Q: What does DFT (r2SCAN) give for the neutral palladium vacancy in CaPdBN [P4/nmm] (Pd-rich)?
A: The E_form is 1.7 eV.